First-principles data

Within r2SCAN, an In atom (bonded to 4 O; 3.91 Å from the defect) at interstitial H (charge -1; as H on metal; nearest metals Zn at 1.7 Å, In at 1.9 Å, Zn at 3.0 Å, Ga at 3.3 Å and Ga at 3.5 Å) in low-density amorphous structure of InGaZnO4 at 5.53 grams per cubic centimetre (remark: such values missed their lab check, which had only other elements; a learned potential made the glass; usually not the lowest form at this charge) is found to have a C_Q (e²qQ/h) of ¹¹⁵In of -197 MHz and an EFG tensor asymmetry of 0.34. An In atom (neighbours O at 2.10, 2.11, 2.13, 2.15 and 2.26 Å; nearest metal Ga at 3.10 Å; 2.26 Å from the defect) at an O vacancy (charge +2; the missing O was bonded to 4 In; nearest metals In at 2.3 Å, In at 2.3 Å, In at 2.6 Å, In at 2.6 Å and In at 3.3 Å) in In-Ga-Zn oxide (amorphous, 4:2:3 metal atomic ratio) was studied in HSE06 on r2SCAN geometries (remark: such values missed their lab check, which had only other elements; a learned potential made the glass), where its C_Q (e²qQ/h) of ¹¹⁵In equals -248 MHz and its EFG tensor asymmetry equals 0.23.